crystal; symmetry; functional; density [g/cm^3]; mean distance to the closest neighbouring atom [Å]; a-axis lattice constant [Å]; c [Å]; mean distance d_avg of the 4 nearest atoms from the S site [Å]
CdHgS2; P-4m2; PBEsol; 6.238; 2.528; 4.146; 5.842; 2.536